First-principles data

Task: estimate the r²SCAN+rVV10 result for the (001) ullmannite-type PdSbS surface (6.3 Å film).
Answer: vacuum work function 5.0 eV

Task: estimate the PBE result for the (100) tetragonal Ni2YB2C surface [#139] (3.5 Å film).
Answer: vacuum work function 4.3 eV